Simulation summary

Formula	Case	Method	Remark	Result
amorphous N46Si54 (2.725 g/cm3)	-	r2SCAN+rVV10	a learned potential made the glass; this method failed its lab check; its conductivities tend to be low	Allen-Feldman thermal conductivity at 300 K 1.09 W/(m K); α(300 K) 0.564 mm²/s
amorphous In2O3	Ru on In's site, mean over sites	hybrid DFT (HSE06)	this method missed its lab check; a learned potential made the glass	vertical transition level (+3 → +2) relative to the valence band maximum 1.63 eV; EC − Et, vertical transition +3 → +2 0.49 eV; vertical transition level (+1 → +2) relative to the valence band maximum 0.64 eV; EC − Et, vertical transition +1 → +2 1.48 eV; vertical transition level (0 → +1) relative to the valence band maximum 1.62 eV; EC − Et, vertical transition 0 → +1 0.50 eV
amorphous B45H10N45 (2.559 g/cm3)	-	r2SCAN+rVV10	a learned potential made the glass	minimum thermal conductivity at 300 K (Cahill-Pohl model) 1.9 W/(m K); glass-limit thermal conductivity from Cahill's formula for T ≫ ΘD 3.6 W/(m K); longitudinal speed of sound 11.3 km/s; transverse elastic wave velocity 6.57 km/s
amorphous Se82As18	-	r2SCAN+rVV10	a learned potential made the glass	material density 4.28 g/cm^3